transition-state theory with Eckart tunneling on ωB97M-V//ωB97X-D3(BJ) run on formation of GeCl and HCl from GeCl2 and a free H atom via gas-phase abstraction (remark: overstated, as the saddle lies below the reactants; the pair may be trapped as a complex) finished: base-10 logarithm of the limiting high-pressure rate constant k∞ in cm³ molecule⁻¹ s⁻¹ at 100 °C = -9.8, base-10 logarithm of the limiting high-pressure rate constant k∞ in cm³ molecule⁻¹ s⁻¹ at 200 °C = -9.9, base-10 logarithm of the limiting high-pressure rate constant k∞ in cm³ molecule⁻¹ s⁻¹ at 300 °C = -10.0, base-10 logarithm of the limiting high-pressure rate constant k∞ in cm³ molecule⁻¹ s⁻¹ at 400 °C = -10.0
transition-state theory with Eckart tunneling on PW6B95-D3(BJ)//ωB97X-D3(BJ) run on gas-phase reaction MoF6 + HCl → MoClF5 + HF (remark: the same calculation in ωB97M-V missed its lab check on rates; part of the path wasn't followed, so the barrier may be higher) finished: base-10 logarithm of the limiting high-pressure rate constant k∞ in cm³ molecule⁻¹ s⁻¹ at 100 °C = -25.6, base-10 logarithm of the limiting high-pressure rate constant k∞ in cm³ molecule⁻¹ s⁻¹ at 200 °C = -22.8, base-10 logarithm of the limiting high-pressure rate constant k∞ in cm³ molecule⁻¹ s⁻¹ at 300 °C = -21.0, base-10 logarithm of the limiting high-pressure rate constant k∞ in cm³ molecule⁻¹ s⁻¹ at 400 °C = -19.7